First-principles data

TiN(001)/a-HfO2/TiN(001) stack with an interstitial H, 8.6 Å from the electrode's outer plane at interface 1, in the amorphous HfO2, 8.6×10¹³ per cm² by LAK (remark: one site in one model; only one void was searched; not checked against measurements) → E^f at EF of the metal electrode, vs. H2 molecules 0.55 eV
Al on Si's site in a stack of amorphous SiO2 between Ru(0001) electrodes with 1.1 more O per nm², 10.3 Å from the electrode's outer plane at interface 1, in the amorphous SiO2, at a site bonded to 4 O, 10.5×10¹³ per cm² by HSE06 hybrid DFT (remark: one site in one model; a lone defect's would differ; includes a false magnetism of the electrode; far spins add noise; a hybrid's energy for a metal is a doubtful reference; not checked against measurements) → formation energy at the electrode's Fermi level (against fcc Al and Si) 1.33 eV
C-for-O substitution in the W(110)/a-HfO2/W(110) stack (excess O: 6.2 nm⁻²), 1.0 Å from the electrode's outer plane at interface 1, at a site bonded to 1 Hf + 2 W, 8.8×10¹³ per cm² by r2SCAN meta-GGA (remark: one site in one model; not checked against measurements) → ΔEf at the electrode Fermi energy (reference states: graphite, O2 molecule) 4.23 eV
an O vacancy in a stack of amorphous HfO2 between TaN(001) electrodes with 4.8 more O per nm², 6.1 Å from the electrode's outer plane at interface 2, in the amorphous HfO2, at a site bonded to 3 Hf, 8.0×10¹³ per cm² by r2SCAN meta-GGA (remark: one site in one model; includes a wider rearrangement of the stack; a lone defect's would differ; not checked against measurements) → E^f at EF of the metal electrode, vs. O2 molecules 5.32 eV, energy to transfer this site's O onto an already vacant N site of the electrode (negative if energetically favourable) 3.41 eV, energy cost of taking O from this site to the nearer interface (negative = energy gain) 2.46 eV
interstitial O in a heterostructure of monoclinic HfO2(010) between Mo(110) electrodes, 3.4 Å inside the electrode from interface 1, 9.4×10¹³ per cm² by HSE06 hybrid DFT (remark: one site in one model; not checked against measurements) → E^f at EF of the metal electrode, vs. O2 molecules -0.48 eV
interstitial N in a stack of amorphous Al2O3 between Mo(110) electrodes, 1.3 Å from the electrode's outer plane at interface 1, 8.9×10¹³ per cm² by LAK (remark: one site in one model; not checked against measurements) → E^f at EF of the metal electrode, vs. N2 molecules -1.45 eV
La on Hf's site in a stack of monoclinic HfO2(010) between Pt(111) electrodes, 2.3 Å from the electrode's outer plane at interface 1, at a site bonded to 7 O, 9.4×10¹³ per cm² by GGA-PBEsol (remark: one site in one model; includes another atom's leaving its site; not checked against measurements) → defect formation energy at the Fermi energy of the electrode relative to double-hcp lanthanum and hcp hafnium -0.20 eV
Al on W's site in a stack of orthorhombic Hf0.5Zr0.5O2 between W(001) electrodes, in the electrode's outer plane at interface 1, at a site bonded to 2 Hf + 8 W, 7.5×10¹³ per cm² by r2SCAN meta-GGA (remark: one site in one model; not checked against measurements) → formation energy at the electrode's Fermi level (against fcc Al and bcc W) -1.03 eV
V_N in a TaN(001)/a-Al2O3/TaN(001) stack, 4.4 Å inside the electrode from interface 1, at a site bonded to 6 Ta, 8.0×10¹³ per cm² by HSE06 hybrid DFT (remark: one site in one model; includes a wider rearrangement of the stack; not checked against measurements) → E^f at EF of the metal electrode, vs. N2 molecules 0.30 eV
O on N's site in a stack of amorphous Ta2O5 between TiN(001) electrodes with 5.2 more O per nm², in the electrode's outer plane at interface 1, at a site bonded to 5 Ti, 8.6×10¹³ per cm² by GGA-PBEsol (remark: one site in one model; not checked against measurements) → defect formation energy at the electrode Fermi level, referenced to O2 and N2 molecules -2.55 eV
O vacancy in monoclinic ZrO2(010) stack with TiN(001) electrodes and 5.5 extra O per nm², 2.0 Å from the electrode's outer plane at interface 2, at a site bonded to 1 Ti + 2 Zr, 9.2×10¹³ per cm² by GGA-PBEsol (remark: one site in one model; the defect moves or rebonds away from this site; includes a wider rearrangement of the stack; not checked against measurements) → E^f at EF of the metal electrode, vs. O2 molecules 2.46 eV, ΔE for O scavenging from this site into an inner N site of the electrode, displaced N towards or into the interface (negative if favourable) 1.47 eV, energy to transfer this site's O onto an already vacant N site of the electrode (negative if energetically favourable) -2.05 eV, energy cost of taking O from this site to the nearer interface (negative = energy gain) 0.94 eV
H_i in an Pt(111)/a-SiO2/Pt(111) stack, 10.4 Å from the electrode's outer plane at interface 1, in the amorphous SiO2, 9.9×10¹³ per cm² by r2SCAN meta-GGA (remark: one site in one model; a lone defect's would differ; only one void was searched; not checked against measurements) → E^f at EF of the metal electrode, vs. H2 molecules 1.31 eV